DFT results

With r2SCAN+rVV10, we obtain for P6222 CrSi2(10-10) on Pm-3m BaZrO3(100) a minimum distance across the interface d_min of 1.83 Å. With r2SCAN+rVV10, we obtain for copper selenophosphate (110) (Pmn21) covered by Nb2B3(010) (Cmcm) a minimum distance across the interface d_min of 2.22 Å and an interface dipole potential step ΔV of -0.73 eV.